Relaxed structures from a DFT study of one C atom on free-standing monolayer h-BN with a four-atom hole (one N and its three neighbours) whose 6 rim atoms each carry one H

They can include metastable forms, forms that only their symmetry keeps from distorting, and reference structures, such as a clean host or a free molecule. Many lattices were held, and may come from another functional. Learned potentials proposed many of the starting structures, and made any amorphous part.

A sheet (33 B, 1 C, 6 H and 35 N atoms), relaxed in r2SCAN+rVV10:
75
Lattice="14.9898 0 0 -7.4949 12.9816 0 0 0 14" pbc="T T F"
H 1.247 1.396 5.533
N 1.262 2.378 5.756
B 2.537 2.961 6.081
N 3.741 2.178 6.263
N 2.502 4.377 6.353
B 3.736 0.731 6.467
B 4.99 2.899 6.456
N 4.991 4.345 6.546
B 1.236 5.072 6.508
B 3.747 5.08 6.529
N -2.515 12.978 6.522
B 6.227 0.722 6.585
N 6.228 2.17 6.592
B 0.228 2.905 6.584
N 1.226 6.496 6.642
N -0.008 4.318 6.661
N 3.733 6.509 6.698
B 2.477 7.219 6.711
N -1.274 10.805 6.697
B -2.515 11.532 6.654
B -0.03 11.532 6.734
N -4.954 12.945 6.675
N -0.029 12.978 6.709
H 1.674 0.44 6.845
B 7.47 2.888 6.785
N 7.473 4.332 6.85
B 6.23 5.06 6.768
B -0.031 7.195 6.765
N -0.034 8.637 6.761
N 2.464 8.65 6.831
B -1.279 9.361 6.773
B 1.213 9.366 6.799
N -3.749 10.794 6.753
N 1.209 10.807 6.832
H 7.906 11.29 6.768
B -4.989 11.516 6.772
B 8.701 0.715 6.916
N 8.705 2.161 6.942
N -1.267 6.451 6.907
N 6.222 6.499 6.925
B 4.972 7.223 6.894
N -2.519 8.628 6.863
B -3.766 9.355 6.878
N -6.213 10.796 6.893
B -1.26 5.001 6.987
B 8.718 5.049 7.007
B -2.516 7.186 6.96
N 9.971 8.647 7.019
N 9.964 4.321 7.125
N 8.716 6.494 7.052
N 11.222 6.475 7.062
B 7.465 7.225 7.072
B 9.971 7.205 7.058
N 4.953 8.647 7.099
B 3.698 9.366 7.051
B 8.715 9.374 7.063
B 2.438 11.526 7.064
N 2.424 12.968 7.142
B 9.944 2.872 7.16
B 11.221 5.035 7.164
N 7.456 8.67 7.23
N 3.666 10.792 7.23
N 12.478 4.303 7.281
B 6.179 9.353 7.408
B 11.12 0.688 7.54
N 11.156 2.148 7.456
N -0.308 2.018 7.641
B 12.389 2.891 7.632
B 4.842 11.48 7.717
N 6.048 10.707 7.877
N 4.737 12.88 7.968
H 0.436 1.478 8.1
C 13.553 2.128 8.297
H 6.846 11.149 8.305
H 12.967 0.426 8.467

A sheet (33 B, 1 C, 6 H and 35 N atoms), relaxed in r2SCAN+rVV10:
75
Lattice="14.9898 0 0 -7.4949 12.9816 0 0 0 14" pbc="T T F"
H -0.598 2.229 4.906
N -0.827 2.462 5.876
H 1.564 1.53 6.278
C 12.936 2.295 6.27
B 0.221 3.069 6.729
N 1.46 2.395 6.788
N 0.011 4.325 7.399
B 2.596 2.93 7.489
B 12.293 2.852 7.526
B -1.28 5 7.621
H 7.945 11.222 7.566
N 12.439 4.303 7.696
B 1.249 5.035 7.747
H 1.67 0.428 7.838
N 3.766 2.148 7.794
N 2.51 4.327 7.822
N -6.19 10.744 7.802
N -4.947 12.916 7.799
B 3.758 0.697 7.858
N -1.262 6.435 7.862
B -4.974 11.487 7.856
B 11.219 5.024 8.001
N 1.235 6.453 7.99
B -2.506 7.167 7.993
B -0.018 7.169 7.975
N -2.501 8.609 8.048
N -3.733 10.774 7.992
B -2.496 11.507 8.044
N -2.497 12.954 8.011
B 4.999 2.862 8.061
B 3.745 5.033 8.085
N 11.229 6.461 8.07
N -0.014 8.609 8.098
N 9.987 8.622 8.133
B -3.748 9.333 8.053
B -1.258 9.338 8.085
B 8.734 9.343 8.098
N -1.255 10.782 8.124
B 6.24 0.694 8.151
N 6.236 2.138 8.201
N 11.229 2.142 8.226
N 4.988 4.304 8.155
N 9.979 4.304 8.182
N 3.733 6.465 8.214
N 8.73 6.471 8.247
B 2.48 7.178 8.165
B 9.983 7.184 8.17
B 1.23 9.338 8.216
B -0.012 11.508 8.213
N -0.014 12.952 8.249
B 8.728 0.695 8.338
B 7.484 2.86 8.305
B 9.983 2.86 8.287
N 7.483 4.304 8.307
B 6.236 5.027 8.275
B 8.733 5.026 8.256
N 6.233 6.47 8.331
B 4.981 7.187 8.318
B 7.483 7.199 8.314
N 2.476 8.615 8.27
N 7.482 8.648 8.335
N 1.229 10.781 8.275
B 11.221 0.706 8.382
N 8.73 2.14 8.372
N 4.974 8.622 8.408
B 3.721 9.341 8.39
N 3.711 10.782 8.449
B 2.472 11.51 8.372
N 2.476 12.954 8.388
B 6.222 9.344 8.528
H 13.293 0.471 8.64
B 4.949 11.506 8.626
N 4.933 12.937 8.559
N 6.144 10.746 8.819
H 6.987 11.224 9.094

A sheet (33 B, 1 C, 6 H and 35 N atoms, net moment 2 μB), relaxed in r2SCAN+rVV10:
75
Lattice="14.9898 0 0 -7.4949 12.9816 0 0 0 14" pbc="T T F"
H 1.313 1.327 5.857
H 13.705 1.27 5.95
N -1.289 2.275 6.044
B -0.062 2.954 6.273
N 1.224 2.213 6.358
B 12.474 2.904 6.447
N -0.006 4.37 6.427
B -1.26 5.076 6.516
N 5.023 0.001 6.636
B 2.535 2.917 6.564
N -2.504 4.346 6.551
N 2.506 4.342 6.6
B 1.251 5.068 6.552
N -1.246 6.507 6.602
N 1.258 6.5 6.631
B 0.006 7.222 6.625
N -1.225 10.819 6.642
N 7.514 0.005 6.667
B 3.773 0.709 6.75
B 6.266 0.725 6.657
B 8.761 0.725 6.749
N 3.747 2.165 6.675
N 6.256 2.169 6.717
N 11.269 2.158 6.738
B 5.006 2.889 6.717
B 3.759 5.06 6.725
B 11.244 5.059 6.702
B -2.494 7.218 6.688
B 2.506 7.218 6.742
N -2.485 8.654 6.693
N 0.013 8.659 6.657
B -1.236 9.378 6.657
B 1.26 9.38 6.728
N -3.704 10.8 6.721
N 1.262 10.821 6.735
B -2.471 11.536 6.664
B 0.019 11.543 6.67
N 8.758 2.169 6.771
B 7.507 2.89 6.77
B 10.012 2.885 6.755
N 5.003 4.332 6.763
N 7.502 4.332 6.829
N 10 4.331 6.754
B 6.254 5.055 6.85
B 8.751 5.055 6.835
N -3.742 6.497 6.763
N 3.755 6.496 6.791
N 2.504 8.655 6.804
B -3.732 9.366 6.762
H 7.97 11.315 6.765
B -4.94 11.513 6.84
N 10.004 0.004 6.856
N 8.748 6.498 6.915
B 5.001 7.215 6.931
B 10.001 7.215 6.872
N -4.985 8.652 6.896
N -6.167 10.793 6.874
B 2.502 11.542 6.879
N -4.911 12.929 6.931
B 11.249 0.726 7.001
N 6.251 6.495 6.955
B 7.499 7.225 7.016
B 3.743 9.372 6.983
B 8.752 9.375 6.989
N 4.99 8.648 7.065
N 3.73 10.811 7.055
N 7.494 8.669 7.163
B 6.223 9.36 7.328
H 1.803 0.392 7.429
B 4.931 11.521 7.425
N 4.909 12.958 7.421
H 13.23 0.479 7.725
N 6.1 10.742 7.718
C 0.84 1.896 7.88
H 6.89 11.202 8.142

A sheet (33 B, 1 C, 6 H and 35 N atoms, net moment 2 μB), relaxed in r2SCAN+rVV10:
75
Lattice="14.9898 0 0 -7.4949 12.9816 0 0 0 14" pbc="T T F"
H 1.219 1.48 5.374
N 1.221 2.333 5.91
H 13.666 1.285 5.973
N -1.297 2.265 6.211
B -0.043 2.959 6.211
B 2.476 2.922 6.323
N 3.711 2.163 6.48
B 4.969 2.884 6.646
B 12.463 2.886 6.63
N 2.473 4.338 6.596
N -0.031 4.352 6.576
H 1.643 0.474 6.744
B 3.75 0.747 6.728
N 6.217 2.161 6.743
N 4.97 4.324 6.733
B -1.28 5.052 6.742
B 1.221 5.06 6.659
H 7.898 11.27 6.684
N 4.973 0 6.769
B 6.226 0.718 6.774
B 7.471 2.878 6.832
N 12.464 4.325 6.769
B 3.72 5.048 6.752
N 1.219 6.49 6.825
N 8.767 10.774 6.801
N -0.025 12.976 6.846
B 8.721 0.713 6.904
N 11.242 2.141 6.886
N 8.724 2.155 6.884
B 9.982 2.869 6.888
N 7.468 4.32 6.875
N 9.97 4.315 6.893
B 6.218 5.042 6.875
B 8.718 5.039 6.93
B 11.217 5.039 6.894
N -1.279 6.487 6.869
N 3.717 6.482 6.901
B -2.527 7.202 6.939
B -0.031 7.208 6.878
B 2.467 7.205 6.915
N -0.033 8.649 6.934
B -1.28 9.37 6.934
N -3.76 10.8 6.914
N -1.278 10.815 6.906
B -5.009 11.487 6.901
B -2.521 11.535 6.877
B -0.028 11.534 6.906
N 6.214 6.481 7.015
N 8.712 6.483 7.011
N 11.214 6.48 6.969
B 4.962 7.2 7.028
B 9.965 7.199 7.018
N -2.526 8.643 6.952
N 2.461 8.642 7.014
N 9.964 8.641 7.025
B -3.773 9.358 6.962
B 1.215 9.368 6.978
B 8.709 9.356 7.023
N 1.214 10.81 6.979
N -4.995 12.963 6.973
N 2.468 12.972 7.028
B 11.213 0.711 7.143
B 7.461 7.208 7.086
B 2.46 11.529 7.078
N 4.953 8.633 7.185
N 7.456 8.655 7.212
B 3.703 9.357 7.152
N 3.691 10.797 7.227
B 6.19 9.346 7.405
B 4.906 11.505 7.544
N 4.88 12.94 7.534
H 13.21 0.466 7.788
N 6.09 10.732 7.787
H 6.897 11.187 8.189
C 2.513 0.081 8.626

A sheet (33 B, 1 C, 6 H and 35 N atoms), relaxed in r2SCAN+rVV10:
75
Lattice="14.9898 0 0 -7.4949 12.9816 0 0 0 14" pbc="T T F"
H 13.606 1.569 5.616
H 1.268 1.456 5.759
N 1.251 2.359 6.207
N 13.735 2.117 6.463
B 0.009 2.933 6.576
B 2.509 2.933 6.639
H 7.972 11.19 6.685
N 3.719 2.156 6.775
B 3.731 0.7 6.877
B 4.97 2.88 6.936
N -6.166 10.723 6.948
N -2.517 12.953 6.937
B 6.218 0.703 6.95
B 8.696 0.71 6.987
N 11.158 2.144 7
N 6.21 2.152 6.97
N 8.694 2.153 7
B 7.458 2.878 7.047
N 2.497 4.34 6.957
B -4.96 11.471 6.999
N -4.96 12.9 6.952
N -0.035 12.957 6.986
N 2.439 12.961 7.044
H 1.657 0.383 7.112
B 11.14 0.733 7.146
B 9.947 2.874 7.076
N -0.009 4.274 7.088
N 4.982 4.327 7.058
B 1.243 5.033 7.103
B 3.744 5.06 7.101
N -3.721 10.758 7.12
N -1.252 10.781 7.144
B -2.496 11.505 7.069
B -0.013 11.514 7.092
N 7.473 4.321 7.171
B 6.231 5.05 7.196
N 1.236 10.797 7.177
B 2.477 11.536 7.19
B 12.486 2.698 7.326
N 9.972 4.302 7.283
B 8.73 5.033 7.291
N 1.249 6.468 7.266
N 3.746 6.498 7.256
N 6.233 6.494 7.345
B -0.01 7.169 7.328
B 2.496 7.215 7.286
B 4.991 7.23 7.35
N -2.49 8.598 7.336
N -0.004 8.617 7.299
N 2.503 8.665 7.328
B -3.735 9.321 7.269
B -1.252 9.336 7.263
B 8.757 9.332 7.27
B 1.24 9.358 7.271
B -1.269 4.964 7.361
B 11.257 4.96 7.436
N -1.248 6.421 7.401
N 8.73 6.475 7.402
B -2.496 7.15 7.421
B 7.484 7.217 7.417
B 10.002 7.16 7.427
N 10.005 8.604 7.361
B 3.749 9.418 7.394
N 3.753 10.881 7.368
N 12.428 0.163 7.496
N 12.506 4.208 7.5
N 11.25 6.421 7.464
N 4.99 8.679 7.453
N 7.483 8.673 7.476
B 6.23 9.411 7.595
B 4.99 11.661 7.584
C 13.304 1.32 7.774
N 6.152 10.849 7.832
H 6.993 11.305 8.152
H 14.18 1.104 8.385

A sheet (33 B, 1 C, 6 H and 35 N atoms), relaxed in r2SCAN+rVV10:
75
Lattice="14.9898 0 0 -7.4949 12.9816 0 0 0 14" pbc="T T F"
H 1.258 1.396 5.289
H 13.716 1.287 5.719
N 1.246 2.33 5.666
N -1.28 2.285 5.861
B -0.02 2.967 5.903
B 2.497 2.927 6.052
N 3.73 2.172 6.234
N -0.007 4.368 6.25
N 2.499 4.354 6.282
B 1.245 5.072 6.337
B 3.744 0.732 6.417
N 6.239 2.171 6.449
B 4.984 2.891 6.367
B 12.505 2.883 6.363
N 4.994 4.336 6.439
B -1.254 5.059 6.444
B 3.744 5.059 6.441
N 4.997 0.005 6.45
N 7.492 0.005 6.548
B 6.242 0.727 6.465
B 7.491 2.889 6.535
N -2.497 4.326 6.499
N 1.246 6.504 6.507
H 7.943 11.289 6.47
B 8.733 0.728 6.626
N 11.265 2.141 6.605
N 8.745 2.166 6.589
B 10.006 2.877 6.593
N 7.492 4.331 6.58
N 9.996 4.322 6.602
B 8.745 5.048 6.644
B 11.249 5.043 6.618
B 6.242 5.052 6.579
N -1.252 6.497 6.572
N 3.743 6.497 6.586
B -0.005 7.218 6.57
B 2.493 7.216 6.6
N -0.003 8.66 6.63
B -1.253 9.379 6.636
N -6.19 10.791 6.648
N -3.728 10.809 6.631
N -1.247 10.822 6.6
B -4.971 11.529 6.629
B -2.494 11.544 6.563
B -0.005 11.546 6.609
N -4.947 12.953 6.603
N 6.24 6.492 6.721
N 8.739 6.491 6.742
N 11.243 6.485 6.697
B -2.499 7.21 6.658
B 4.988 7.208 6.729
N -2.497 8.652 6.672
N 2.489 8.657 6.708
B -3.745 9.37 6.696
B 1.241 9.379 6.678
N 1.243 10.824 6.696
N 9.979 0.008 6.798
H 1.691 0.472 6.783
B 7.488 7.216 6.812
B 9.994 7.207 6.758
N 9.994 8.649 6.786
B 8.741 9.372 6.81
B 2.478 11.544 6.825
B 11.201 0.749 6.936
N 4.977 8.644 6.901
B 3.729 9.365 6.863
N 7.481 8.663 6.96
N 3.717 10.813 6.965
B 6.215 9.347 7.137
B 4.919 11.49 7.338
N 6.102 10.735 7.531
N 4.879 12.978 7.493
H 6.908 11.199 7.927
C 13.182 0.701 8.3
H 6.448 12.97 8.711

A sheet (33 B, 1 C, 6 H and 35 N atoms), relaxed in r2SCAN+rVV10:
75
Lattice="14.9898 0 0 -7.4949 12.9816 0 0 0 14" pbc="T T F"
H 1.261 1.288 5.396
N 1.253 2.263 5.653
H 13.729 1.223 5.795
B -0.001 2.926 5.818
N -1.257 2.23 5.864
B 2.507 2.897 5.944
N 0.005 4.359 5.995
N 3.741 2.155 6.14
B 4.996 2.88 6.147
B 9.991 2.903 6.139
B 12.49 2.906 6.064
N -2.494 4.349 6.062
N 2.507 4.339 6.057
N 5.002 4.325 6.136
N 7.502 4.33 6.141
N 9.997 4.342 6.067
B -1.241 5.073 6.071
B 1.26 5.068 6.067
B 8.748 5.059 6.143
B 11.248 5.066 6.109
N 6.253 2.163 6.194
N 8.755 2.165 6.219
N 11.24 2.186 6.244
B 7.501 2.886 6.171
B 6.252 5.049 6.191
B 3.754 5.052 6.154
N -3.736 6.504 6.202
N -1.234 6.511 6.171
N 1.265 6.507 6.192
B -2.483 7.224 6.237
B 0.018 7.229 6.24
N 5.024 0.001 6.33
B 6.268 0.722 6.273
N 3.755 6.491 6.267
N 6.254 6.487 6.325
N 8.753 6.497 6.261
B 2.512 7.22 6.314
B 10.005 7.217 6.309
N -2.475 8.66 6.333
N 7.524 0.005 6.354
B 3.769 0.724 6.381
B 8.767 0.728 6.392
B 5 7.2 6.404
B 7.506 7.205 6.419
N 0.026 8.668 6.363
B -3.725 9.372 6.421
B -1.225 9.383 6.371
N -1.212 10.824 6.404
B -2.464 11.541 6.409
B 0.037 11.546 6.449
N -4.979 8.65 6.458
N 2.514 8.656 6.503
B 1.273 9.388 6.498
N -3.704 10.809 6.48
B 8.762 9.36 6.633
N 1.291 10.835 6.594
B -4.944 11.525 6.637
N 10.017 0.033 6.698
N 4.992 8.615 6.677
N 7.51 8.624 6.701
N -6.166 10.788 6.706
H 7.955 11.298 6.725
N -4.901 12.95 6.695
B 3.749 9.351 6.765
B 2.53 11.554 6.839
H 1.755 0.469 6.945
B 11.169 0.893 6.867
B 6.244 9.247 7.015
N 3.737 10.775 7.112
N 6.132 10.486 7.709
B 4.94 11.261 7.764
C 12.195 0.62 8.035
H 6.903 10.844 8.253
N 5.112 12.494 8.507
H 12.464 1.532 8.604

A sheet (33 B, 1 C, 6 H and 35 N atoms), relaxed in r2SCAN+rVV10:
75
Lattice="14.9898 0 0 -7.4949 12.9816 0 0 0 14" pbc="T T F"
H 1.265 1.326 4.907
N 1.257 2.297 5.177
H 13.73 1.245 5.351
N -1.248 2.252 5.425
B 0 2.953 5.362
B 2.509 2.932 5.468
N 0.008 4.388 5.533
B 12.489 2.922 5.598
N -2.491 4.372 5.593
N 2.51 4.374 5.582
N 10.001 4.363 5.615
B -1.242 5.097 5.608
B 1.261 5.1 5.594
B 11.252 5.086 5.648
N 3.741 2.189 5.664
N 6.251 2.197 5.742
B 4.997 2.913 5.681
B 7.503 2.917 5.731
B 10.005 2.917 5.695
N 5.004 4.36 5.665
N 7.503 4.361 5.687
B 3.757 5.086 5.675
B 6.255 5.079 5.722
B 8.755 5.081 5.69
N -3.734 6.529 5.741
N -1.232 6.538 5.705
N 1.267 6.541 5.711
B 6.26 0.755 5.816
N 8.751 2.198 5.798
N 11.25 2.197 5.752
N 3.758 6.528 5.778
N 6.256 6.521 5.847
N 8.756 6.523 5.8
B -2.482 7.249 5.773
B 10.009 7.242 5.847
B 0.018 7.259 5.763
B 2.514 7.256 5.82
N 5.016 0.032 5.859
N 7.509 0.037 5.908
B 3.766 0.757 5.901
B 5.003 7.233 5.912
B 7.51 7.233 5.942
N -2.475 8.688 5.865
N 0.027 8.7 5.881
B -1.226 9.413 5.898
N -1.217 10.854 5.935
B -2.467 11.572 5.938
B 8.748 0.764 5.975
N -4.977 8.678 5.991
N 2.519 8.696 5.993
B -3.723 9.401 5.953
B 1.272 9.424 6.003
N -3.706 10.839 6.007
B 0.03 11.58 5.985
B 8.766 9.39 6.147
N 1.285 10.868 6.114
B -4.944 11.557 6.149
N 2.588 0 6.204
N 4.997 8.655 6.174
N 7.512 8.657 6.212
B 3.753 9.394 6.241
N -6.168 10.819 6.208
H 7.956 11.333 6.17
N 9.982 0.068 6.279
H 1.746 0.501 6.442
B 2.517 11.601 6.357
B 11.165 0.92 6.453
B 6.249 9.281 6.51
N 3.746 10.821 6.588
N 6.141 10.535 7.207
B 4.935 11.269 7.263
C 11.956 0.642 7.716
H 6.938 10.878 7.722
N 4.927 12.479 8.118
H 5.23 12.399 9.092

A sheet (33 B, 1 C, 6 H and 35 N atoms), relaxed in r2SCAN+rVV10:
75
Lattice="14.9898 0 0 -7.4949 12.9816 0 0 0 14" pbc="T T F"
H 8.033 11.245 5.179
N -6.097 10.746 5.343
B 8.761 9.339 5.607
N 7.485 8.65 5.741
B 7.481 7.202 5.845
N 9.993 8.613 5.833
N 6.229 6.479 5.941
N 8.726 6.465 5.895
B 9.981 7.181 5.916
N 4.971 8.638 5.923
N 11.227 6.467 6.037
B 4.975 7.199 5.952
N -2.511 8.631 6.048
N 2.468 8.644 6.044
B -3.758 9.334 6.008
B 3.719 9.358 6.029
B 6.232 9.355 5.962
H 13.29 0.431 6.131
N 7.474 4.312 6.113
B 6.229 5.043 6.082
B 8.726 5.03 6.056
N 3.725 6.481 6.06
B -2.517 7.192 6.065
B -0.022 7.209 6.132
B 2.475 7.205 6.079
N -0.027 8.651 6.104
B -1.278 9.368 6.137
B 1.221 9.37 6.102
N 3.698 10.793 6.118
B 7.476 2.875 6.239
N 4.979 4.329 6.232
N 9.974 4.311 6.19
B 11.224 5.035 6.184
B 3.728 5.052 6.242
N -1.269 6.487 6.155
N 1.229 6.49 6.162
N -3.78 10.762 6.23
N 1.208 10.812 6.16
B -5.104 11.368 6.183
B -0.042 11.528 6.247
B 2.461 11.529 6.182
B 4.948 11.498 6.217
B 8.715 0.71 6.292
N 8.724 2.153 6.275
B 9.981 2.872 6.314
B -1.274 5.062 6.346
N -1.296 10.811 6.263
N 6.166 10.754 6.26
N 4.925 12.923 6.262
N -0.037 12.972 6.291
N 2.467 12.971 6.291
B 6.217 0.712 6.393
B 11.219 0.71 6.355
N 6.221 2.158 6.354
B 4.986 2.904 6.427
N 12.468 4.334 6.371
B 1.232 5.066 6.369
B -2.557 11.515 6.397
N 11.232 2.157 6.484
N 2.487 4.346 6.457
N -0.022 4.375 6.511
H 6.998 11.221 6.594
N -2.532 12.972 6.582
B 12.458 2.919 6.662
N 3.757 2.207 6.771
B 2.486 2.938 6.787
B -0.03 2.998 6.916
B 3.868 0.804 7.032
N -1.291 2.347 7.113
N 1.223 2.329 7.074
H 1.186 1.352 7.308
C -5.435 12.214 7.418
H 13.687 1.436 7.545
N 2.83 0.173 7.884
H 2.643 0.54 8.821

A sheet (33 B, 1 C, 6 H and 35 N atoms), relaxed in r2SCAN+rVV10:
75
Lattice="14.9898 0 0 -7.4949 12.9816 0 0 0 14" pbc="T T F"
H 1.402 1.996 5.525
N 1.308 2.127 6.562
H 13.742 1.222 6.674
H 0.449 0.238 6.838
N -1.237 2.222 6.807
B -0.001 2.895 6.818
H 7.935 11.281 6.927
N 2.507 0.033 7.025
B 3.759 0.709 7.048
B 2.569 2.894 6.978
N 0.028 4.313 7.004
B -4.98 11.571 7.041
N 3.776 2.167 7.092
B 12.506 2.874 7.14
N 2.526 4.315 7.092
B -1.233 5.04 7.109
B 1.274 5.042 7.082
N -6.183 10.795 7.063
N -3.727 10.829 7.093
B -2.476 11.537 7.106
N -2.474 12.979 7.078
B 6.266 0.714 7.182
N 6.274 2.16 7.244
B 5.03 2.883 7.213
N -2.477 4.319 7.176
B 3.778 5.043 7.24
N -1.23 6.48 7.157
N 1.269 6.474 7.176
B -2.482 7.211 7.205
B 0.017 7.202 7.176
N 0.017 8.642 7.21
N -2.483 8.653 7.176
B -3.735 9.387 7.176
B -1.233 9.37 7.177
N -1.227 10.811 7.163
B 0.018 11.53 7.241
N 0.022 12.975 7.248
C 1.27 0.781 7.336
B 7.524 2.879 7.326
N 5.024 4.324 7.281
N 10.021 4.319 7.333
B 11.264 5.046 7.276
N -3.727 6.488 7.277
N 3.767 6.478 7.325
B 2.517 7.199 7.289
B 10.014 7.218 7.328
N -4.979 8.658 7.283
B 1.263 9.363 7.304
B 8.758 9.388 7.304
N 1.261 10.805 7.335
B 8.765 0.71 7.357
N 11.287 2.141 7.403
N 8.774 2.156 7.368
B 10.029 2.871 7.372
N 7.522 4.324 7.364
B 6.275 5.049 7.367
B 8.77 5.049 7.364
N 6.269 6.489 7.449
N 8.765 6.495 7.386
B 5.015 7.203 7.446
N 2.509 8.635 7.373
B 7.517 7.226 7.463
N 7.51 8.674 7.542
B 3.75 9.353 7.543
B 2.502 11.523 7.494
N 2.511 12.968 7.487
B 11.253 0.704 7.647
N 5.002 8.635 7.58
N 3.732 10.79 7.648
B 6.246 9.356 7.769
B 4.947 11.495 7.979
N 4.912 12.929 8.044
N 6.147 10.734 8.16
H 13.246 0.429 8.341
H 6.977 11.216 8.475
